Q: What does DFT (r2SCAN) give for Y4CBiSb (Cmcm)?
A: The E<sub>f</sub> is -0.93 eV/atom.

In the lab, undoped NiMoO4 (C2/m) shows a band gap of 2.0 eV.
Q: What does HSE03 give for a substitutional nitrogen impurity at the oxygen site (site 3 of 5) in alpha-NiMoO<sub>4</sub> (3.12% N substitution) (remark: doubtful)?
A: The calculated maximum bandgap in the neighbourhood of the Fermi energy is 1.596 eV.